- Ca+Si co-substituted rocksalt AlN (cation-site fractions: 12.5% Ca, 12.5% Si), fully relaxed, single Al$_{36}$Ca$_{6}$Si$_{6}$N$_{48}$ SQS: r²SCAN+rVV10 (remark: this method missed its lab check) energy relative to the wurtzite phase 413.2 meV per formula unit
- the reaction Ir(C2H5)Cl2* + H* → IrCl2* + C2H6* on Ir(111): harmonic transition-state theory on r²SCAN+rVV10//rev-vdW-DF2 (remark: the same calculation in rev-vdW-DF2 missed its lab check on barriers; a bond is so stretched that an adsorbate may be little more than its pieces) log10 of the backward rate constant in s⁻¹ (300 °C, per site at unit coverages) 5.9
- magnesium at the Σ13 (431)[$\bar{1}$11] symmetric tilt boundary of body-centered cubic Mo, replacing the most tightly squeezed molybdenum atom, one solute atom for every 1.01 nm²: r2SCAN (remark: this method missed its lab check) segregation energy from a substitutional site in bulk Mo (negative if bound) 0.12 eV
- B at the (11-23)[1-100] symmetric tilt grain boundary in hcp Ru, one solute atom per 0.83 nm²: r2SCAN (remark: only its sign was checked against measurements; the host has moments that may be an artifact) Rice-Wang change in the work of separation per solute atom (negative if embrittling) (solute left where the cleavage finds it) 0.11 eV, change in the work of separation per area (solute left where the cleavage finds it) 0.02 J/m²
- 4H-silicon carbide, P substituting for C ($\mathrm{P_{C}}$), 4H structure, net charge +1, C3v-symmetric geometry: r2SCAN mean distance from P to 4 Si neighbours (for the defect's P) 2.143 Å, net spin moment 0 μB
- t-BaTiO$_{3}$(001) (space group P4mm) between Ru-terminated RuAl(001) electrodes in short circuit, 16 cation planes thick, ending in TiO2 below and BaO above, CsCl-type RuAl strained to fit the film, abrupt single-domain model, polarized away from the top interface, planes counted from the interface that the polarization points away from: r²SCAN+rVV10 (remark: not checked against measurements; the electrode is strained by up to 5.9%) density of states at the Fermi level in cation plane 13 0.00071 per eV per cation, density of states at the Fermi level in cation plane 14 0.049 per eV per cation, density of states at the Fermi level in cation plane 15 0.015 per eV per cation, density of states at the Fermi level in cation plane 16 0.16 per eV per cation
- BaSn (Cmcm, no. 63), DFT-r2SCAN optimised structure, c$_{0}$ < a$_{0}$ < b$_{0}$: PBEsol + Boltzmann transport with a constant mean free path (remark: the same calculation in r2SCAN missed its lab check; the mean Hall coefficient's sign depends on the scattering that is assumed; so anisotropic that a polycrystal's value can lie far from the mean) ordinary weak-field Hall coefficient at 295 K (negative if electron-like) (field along a) -31.7 ×10⁻¹⁰ m³/C, ordinary weak-field Hall coefficient at 295 K (negative if electron-like) (field along b) 14.0 ×10⁻¹⁰ m³/C, ordinary weak-field Hall coefficient at 295 K (negative if electron-like) (field along c) -31.2 ×10⁻¹⁰ m³/C, ordinary weak-field Hall coefficient at 295 K (negative if electron-like) (averaged over directions) -16.3 ×10⁻¹⁰ m³/C
- clean C54 TiSi$_{2}$(001) surface, surface Ti atom (bonded to 8 Si, and to Cl of the adsorbate; 0.1 Å above the adsorbate-free surface's top heavy atom; one of 2 alike) beside intact adsorbed ZrCl4, adsorbed at an areal density of 0.64/nm²: r²SCAN on r²SCAN+rVV10 geometries (remark: the thin slab distorts; the surface is metastable, as it has a lower form; partly dissociated, with a bond stretched by over 18%) Bader charge of Ti (ground state) 1.32 e, Bader charge of Ti (with the core hole, counting its charge) 0.93 e
- reaction H$_{2}$O + Ge(OH)$_{3}$(OSiH$_{3}$) → SiH$_{3}$(OH) + Ge(OH)$_{4}$ in aqueous solution, undissociated solutes at 1 mol L⁻¹ in pure water, no explicit solvent molecules: ωB97M-V/C-PCM//B3LYP-D4 (remark: checked against only a few measurements) Gibbs energy of reaction at 25 °C 1.9 kJ/mol
- wurtzite gallium nitride (P6$_{3}$mc, no. 186), interstitial Co atom ($\mathrm{Co_{i}}$): DD-RSH-CAM (remark: a lower state may be missing; less sure for a partly filled d or f shell; this method missed its lab check) transition level above valence band (+2/+1) 2.27 eV, transition level below conduction band (+2/+1) 1.37 eV
- a-Al$_{2}$O$_{3}$, reaction Al-O + CH3OH → Al-OCH3 + H-O of one molecule with one Al-O bond, for one 1.73 Å Al–O bond chosen for its low-energy transition state, attacked Al coordinated by 4 O, leaving O by 3 Al, Al–O–Al angles 127° and 134° to that bond: r²SCAN+rVV10 (remark: a learned potential made the glass; other bonds change too; includes a lasting rearrangement of the glass) zero-point correction to the energy of the molecule beside the bond before it reacts (relative to the free gas and the empty glass) 0.14 eV
- gaseous MoMeCl3, name: trichloro(methyl)molybdenum: binary-encounter-Bethe (BEB) theory on Hartree-Fock orbitals with an ωB97M-V threshold (remark: not checked against measurements; Hartree-Fock's electronic state may differ from DFT's) peak total electron-impact ionization cross section 16.2 Å², electron energy at the peak of the ionization cross section 73 eV
- reaction C2* → 2 C* on Ru/Si-terminated CsCl-type RuSi(110): rev-vdW-DF2 (remark: this method missed its lab check; the surface itself rearranges; only an estimate, as no saddle converged) activation barrier from the adsorbed reactant 1.25 eV
- a-In-Ga-Zn-O (In:Ga:Zn = 4:2:3) containing an H_i defect, N = 168 atoms, sample 5: r2SCAN (remark: a learned potential made the glass; the activation energy is too high, to judge by measurements) long-range migration barrier from the deepest site (charge +1) 1.55 eV
- free-standing (100) slab of polar orthorhombic (Pca21) Hf$_{0.5}$Zr$_{0.5}$O$_{2}$ with 6 cation layers, polar axis c, Hf and Zr in alternate planes, 1×2 cell, bare, doped with 1 Sr for Hf and 1 O vacancy per 51 Å² cell, dopants in the outermost cation layer at the face with the lower vacuum level before doping: r²SCAN on r²SCAN+rVV10 geometries (remark: not checked against measurements) solution energy (taking up rock-salt SrO and giving off monoclinic HfO2) -0.659 eV per Sr, change on doping in the vacuum-level step (face with the higher vacuum level before doping minus face with the lower vacuum level before doping) 1.18 eV
- substitutional Si on the In site in freestanding InSe monolayer: HSE06 (remark: such sites, shapes and spins missed their lab check) net spin moment (charge +1) 0.0 μB, distance from the Si atom to its nearest neighbour, Se (charge +1) 2.33 Å, Bader charge of the Si atom (charge +1) 1.41 e, net spin moment (charge -1) 0.0 μB, distance from the Si atom to its nearest neighbour, Se (charge -1) 2.45 Å, Bader charge of the Si atom (charge -1) 0.83 e